Calculated properties

Crystal	Symmetry	Case	Functional	Remark	Result	experiment
LiNdOS	P4/nmm, no. 129	-	DFT (PBE)	-	net magnetic moment μ 0.8 Bohr magnetons per atom	-
AlScO3	R32, no. 155	-	SevenNet-l3i5+D3(BJ) (machine-learned potential)	-	arithmetic mean of the Voigt and Reuss shear moduli 100.0 GPa; modulus of elasticity (Hill average) 258.0 GPa; elastic modulus C11 366.3 GPa; elastic modulus C12 161.6 GPa; elastic modulus C13 125.0 GPa; elastic modulus C33 300.4 GPa	AlScO3 (perovskite, Pnma): shear modulus 140 GPa (isotropic aggregate)
BiPTa2O4S4	-	sheet	WC	doubtful	ionization potential (IP) 6.3 eV	-
Al3ScO6	R3, no. 146	at the lattice parameters of GaAl3O6	mBJ	-	calculated energy band gap 6.7 eV	-
K2NiF4-type HfSr2O4	-	-	DFT (PBE)	-	average volume per atom 16 Å^3/atom	-
ZnSe	P63/mmc	-	DFT (PBE)	doubtful	mean density of states in a window of roughly ±0.2 eV centred on E_F 0.090 states/eV per atom	-
Al2Ir	P4/mmm, no. 123	(001) biaxial strain, ε = +1%	DFT (PBE)	-	average volume per atom 18 Å^3/atom	-
Cd4TeS3	P-43m	+1.6% uniaxial strain along [111]	HSE06 hybrid DFT	-	calculated minimum direct band gap 1.394 eV	-
HfSn2GeSi2N8	Pm, no. 6	(001) biaxial strain, ε = +1.6%	DFT (PBEsol)	doubtful	hole eff. mass (directional harmonic avg.) 1.458 m0	-
antifluorite Mg2Ge	-	-	DFT (PBEsol)	doubtful: the gap is so narrow that the bands may be crossed or inverted	calculated minimum direct band gap 1.032 eV	smallest direct gap 1.6 eV (fluorite, Γ15 to Γ1 transition, from optical spectra)
ordered Zr0.5Ti0.5O2	I-4m2, no. 119	+2% biaxial (001) strain at constant perpendicular cell length	r2SCAN meta-GGA	-	lowest zone-centre optic mode frequency (negative when imaginary) -236.4 cm^-1; average ε_∞ 5.125; n_avg (long-wavelength limit, mean over directions) 2.264; birefringence n_∥ − n_⊥ relative to the optic axis -0.113	Zr0.5Ti0.5O2 (Pbcn): refractive index 2.2 (film, at 500 nm)
Ni3PtSi4	P2_1, no. 4	uniaxially strained by +4.5% along [001]	MACE-MPA-0 (machine-learned potential)	-	average volume per atom 13 Å^3/atom	-